First-principles data

HISS+SOC run on CsBr3 (caesium tribromide) (space group R-3m), (11-20) facet, 16.0-Å-thick slab finished: ionization potential = 7.36 eV